Computed values

Q: What does r²SCAN with semicore states give for a Ga atom (bonded to 4 O at 1.81 to 1.94 Å) (the lower in coupling of 2 such) in amorphous Ga-Zn oxide (Ga:Zn = 2:1) (defect-free, quenched sample 7) (remark: such values missed their lab check; a learned potential made the glass)?
A: The quadrupole coupling C_Q of ⁷¹Ga is 19.7 MHz.